Computed values

formula & symmetry & method & volume per atom [Å³/atom] \\
\hline
Sr2IrCd & Cm & DFT-r2SCAN & 35.8 \\